Calculated properties

Compound; Space group; Functional; Calculated bandgap [eV]
Sr2AuAs; Fm-3m; MS2; 0.58